Simulation summary

DFT (r2SCAN) gives the (121) orthorhombic Y3BO6 surface (Pnma, orthorhombic) a surface formation energy of 1.24 J m-2.
DFT (r2SCAN) gives the (010) surface of Li3Ti3V5Co8Si8 (Pmm2) (no spin) a surface formation energy of 2.43 J m-2.
r²SCAN+rVV10 gives the (110) facet of orthorhombic RuOsTe4 (ruthenium osmium telluride) (P21212, orthorhombic) a surface formation energy of 1.40 J m-2.
DFT (r2SCAN) gives the (012) facet of monoclinic Ni3PdSi4 (nickel palladium silicide) (P21/m, monoclinic) (nonmagnetic calculation) a surface formation energy of 1.54 J m-2.